Simulation summary

Formula & Case & Functional & Remark & Result \\
\hline
Si(111) with one H on each top Si atom & etch step (*Si)GeHF2 + H2O(g) → *SiH + GeHF2(OH)(g) (H2O breaking the last Ge-Si back bond), 1.15 nm² supercell & RPBE//r2SCAN+rVV10 & not checked against measurements & energy of adsorption before the reaction step (negative if bound) 0.13 eV; E_rxn, isolated reactants to isolated products -0.04 eV; energy of the adsorbed products relative to the separated reactants, before desorption 0.11 eV; energy to desorb the gaseous product -0.15 eV \\
hydroxylated α-cristobalite SiO₂(101) with 4.9 single silanols per nm² & reaction O-Hf(NEtMe)3* + MeNH2 → O-Hf(NHMe)(NEtMe)2* + HNEtMe (co-reactant's ligand exchange; following O-H* + Hf(NEtMe)4 → O-Hf(NEtMe)3* + HNEtMe; the grafted Hf is bonded to one O and one OH of the surface), 1.63 nm² supercell & HSE06-D3(BJ)//r2SCAN+rVV10 & not checked against measurements & energy of adsorption before reaction, with negative values for bound states -0.80 eV; ΔE_rxn from the separated reactants to the separated products, at the most favourable site found -0.12 eV \\